Within DFT (r2SCAN), La$_3$Cu$_4$Sn$_2$Ge$_2$ in #71 is found to have a V$_{zz}$ at the Cu nucleus of -2.08 ×10²¹ V/m², an electric field gradient asymmetry η at the copper nucleus of 0.49, an absolute value of the nuclear quadrupole coupling constant of copper of 11.1 MHz, a highest nuclear quadrupole resonance frequency of copper of 5.74 MHz, a V$_{zz}$ at the Sn nucleus of -10.7 ×10²¹ V/m² and an electric field gradient asymmetry η at the tin nucleus of 0.90.

perovskite SmMnO$_3$ was studied in r2SCAN+U, where its V$_{zz}$ at the Mn nucleus equals -0.82 ×10²¹ V/m², its electric field gradient asymmetry η at the manganese nucleus equals 0.38, its absolute value of the nuclear quadrupole coupling constant of manganese equals 6.53 MHz and its highest nuclear quadrupole resonance frequency of manganese equals 1.91 MHz.

Within DFT (r2SCAN), Zr4NbGa3 in I4/mcm is found to have a V$_{zz}$ at the Zr nucleus of 2.94 ×10²¹ V/m², an electric field gradient asymmetry η at the zirconium nucleus of 0.91, an absolute value of the nuclear quadrupole coupling constant of zirconium of 12.5 MHz, a highest nuclear quadrupole resonance frequency of zirconium of 3.36 MHz, a V$_{zz}$ at the Nb nucleus of 9.25 ×10²¹ V/m² and an electric field gradient asymmetry η at the niobium nucleus of 0.00.

Within DFT (r2SCAN), LaGaO$_2$S in #99 is found to have a V$_{zz}$ at the S nucleus of 9.19 ×10²¹ V/m², an electric field gradient asymmetry η at the sulfur nucleus of 0.00, an absolute value of the nuclear quadrupole coupling constant of sulfur of 15.4 MHz and a highest nuclear quadrupole resonance frequency of sulfur of 7.71 MHz.

C$_{13}$H$_{15}$NO$_6$ in #4 was studied in r2SCAN+rVV10, where its V$_{zz}$ at the N nucleus equals -3.09 ×10²¹ V/m², its electric field gradient asymmetry η at the nitrogen nucleus equals 0.00, its absolute value of the nuclear quadrupole coupling constant of nitrogen equals 1.53 MHz and its highest nuclear quadrupole resonance frequency of nitrogen equals 1.15 MHz.

Sc$_2$Cr$_3$Ge$_4$ in #14 was studied in DFT (r2SCAN), where its V$_{zz}$ at the Sc nucleus equals -0.91 ×10²¹ V/m², its electric field gradient asymmetry η at the scandium nucleus equals 0.88, its absolute value of the nuclear quadrupole coupling constant of scandium equals 4.81 MHz and its highest nuclear quadrupole resonance frequency of scandium equals 0.946 MHz.

Hg$_2$Co$_2$O$_2$(SO$_4$)$_2$·H$_2$O in #57 was studied in r2SCAN+U, where its V$_{zz}$ at the Co nucleus equals 9.65 ×10²¹ V/m², its electric field gradient asymmetry η at the cobalt nucleus equals 0.55, its absolute value of the nuclear quadrupole coupling constant of cobalt equals 98.0 MHz, its highest nuclear quadrupole resonance frequency of cobalt equals 20.3 MHz, its V$_{zz}$ at the H nucleus equals 2.90 ×10²¹ V/m² and its electric field gradient asymmetry η at the hydrogen nucleus equals 0.10.

Within DFT (r2SCAN), Mg$_5$ScS$_6$ in #12 is found to have a V$_{zz}$ at the Sc nucleus of 4.18 ×10²¹ V/m², an electric field gradient asymmetry η at the scandium nucleus of 0.36, an absolute value of the nuclear quadrupole coupling constant of scandium of 22.2 MHz and a highest nuclear quadrupole resonance frequency of scandium of 4.70 MHz.